DFT results

Calculations on orthorhombic CdSnPAs (I212121) with N12 yield a VRH shear modulus G of 29.10 GPa, a modulus of elasticity (Hill average) of 75.06 GPa, a νH of 0.290, a longitudinal sound velocity vl (polycrystalline) of 4.300 km s⁻¹, a vt (polycrystal) of 2.340 km s⁻¹ and a θD from the mean sound velocity of 261.2 K. With r2SCAN, we obtain for tetragonal Zr2Ta2Rh (I4/mmm) an ab-plane electron-phonon resistivity at room temperature of 31.47 uOhm cm, a ρc (phonon-limited, 300 K) of 94.03 uOhm cm, an electron-phonon interaction constant lambda of 0.747 and a mean free path of electrons at room temperature of 2.824 nm. Calculations on orthorhombic NbTiC2 (Pmmn) with PET-OMAD-S (machine-learned potential) yield a VRH shear modulus G of 154.9 GPa, a modulus of elasticity (Hill average) of 386.1 GPa, a νH of 0.246, a longitudinal sound velocity vl (polycrystalline) of 8.391 km s⁻¹, a vt (polycrystal) of 4.868 km s⁻¹ and a θD from the mean sound velocity of 735.3 K. Calculations on monoclinic BaPbSe3 (C2/m) with PET-MAD-S 1.6 (machine-learned potential) yield a volume per atom of 34 A^3/atom.